Crystal; Space group; System; Theory; Remark; Defect formation energy [eV]
Rb2As3; Fmmm, No. 69; neutral As interstitial, 30-atom cell, As-rich; WC; doubtful: it includes the strain energy of another functional's geometry; 0.99
Mn; Cmcm; neutral B interstitial, 24-atom cell, from the pure elements; SevenNet-0 (machine-learned potential); -; -0.20
Cd5Zn2S7; Cm, No. 8; neutral Zn vacancy (site 2 of 2), 28-atom cell, from the pure elements; DFT (r2SCAN); -; 4.63
HfTiZnGa; I-4m2, No. 119; neutral Zn antisite on the Ti site, 32-atom cell, from the pure elements; AM05; doubtful: it includes the strain energy of another functional's geometry; 0.63
Li2ZnGeO4; Pmn21, No. 31; neutral Ge vacancy, 32-atom cell, from the pure elements; DFT (PBEsol); -; 11.95
InAl3As2Sb2; R3m; neutral Sb vacancy (site 2 of 2), 32-atom cell, from the pure elements; r²SCAN+rVV10; -; 3.78
SrZnBiSb; C2/m, No. 12; neutral Zn vacancy, 32-atom cell, from the pure elements; SevenNet-0 (machine-learned potential); -; -0.04
YRh2Pt; C2/m, No. 12; neutral Pt vacancy (site 2 of 2), 36-atom cell, from the pure elements; MACE-MPA-0 (machine-learned potential); -; 1.71
Sc2InF7; Cmmm, No. 65; neutral F vacancy (site 1 of 3), 30-atom cell, from the pure elements; DFT (r2SCAN); -; 6.47
Al7P3As3Sb; Imm2, No. 44; neutral As vacancy (site 3 of 3), 28-atom cell, from the pure elements; hybrid DFT (HSE06); doubtful: it includes the strain energy of another functional's geometry; 4.40
MoPd5; Cmmm, No. 65; neutral Pd antisite on the Mo site, 36-atom cell, Mo-rich; hybrid DFT (HSE06); doubtful: it includes the strain energy of another functional's geometry; -0.27
MnBiS2Cl; Pnma, No. 62; neutral Cl vacancy, 40-atom cell, from the pure elements; r²SCAN+rVV10; "not the ground state; doubtful: it includes the strain energy of another functional's geometry"; 3.83
HfSn2GeO8; Cm, No. 8; neutral O vacancy (site 1 of 8), 36-atom cell, from the pure elements; hybrid DFT (HSE06); -; 4.30
Zr2Ti2VN5; R-3m, No. 166; neutral Ti vacancy, 40-atom cell, from the pure elements; hybrid DFT (HSE06); doubtful: it includes the strain energy of another functional's geometry; 2.99
Na2YInI6; R3; neutral In-on-Na antisite (site 1 of 2), 30-atom cell, from the pure elements; DFT (r2SCAN); -; 2.06
Ba4Au3Zn; Pmm2, No. 25; neutral Au antisite on the Zn site, 32-atom cell, from the pure elements; DFT (r2SCAN); -; -1.23
RhZn15; P312, No. 149; neutral C interstitial defect, 48-atom cell, Rh-rich; DFT (r2SCAN); -; 3.09
RbK3Cu2As2; Pm, No. 6; neutral H interstitial defect, 32-atom cell, from the pure elements; PET-OMat-S (machine-learned potential); -; 0.59
HfTaC2; R-3m; neutral H interstitial, 28-atom cell, from the pure elements; MACE-MPA-0 (machine-learned potential); -; 1.25
RbGaBiH; P3m1, No. 156; neutral Bi vacancy, 36-atom cell, from the pure elements; hybrid DFT (HSE06); doubtful: it includes the strain energy of another functional's geometry; 2.70
SnSi6; C2/m, No. 12; neutral Si vacancy (site 2 of 6), 42-atom cell, Sn-rich; DFT (PBEsol); doubtful; 2.66
Sc3Zr3FeBi2; P-62m, No. 189; neutral Sc antisite on the Zr site, 27-atom cell, from the pure elements; r²SCAN+SOC; doubtful: it includes the strain energy of another functional's geometry; -0.50
Si6C5Ge; C222; neutral Si-on-Ge antisite, 48-atom cell, from the pure elements; SevenNet-0+D3(BJ) (machine-learned potential); -; 0.34
Hg5ZnTe6; P3m1, No. 156; neutral Te vacancy (site 6 of 6), 48-atom cell, from the pure elements; DFT (r2SCAN); -; 1.41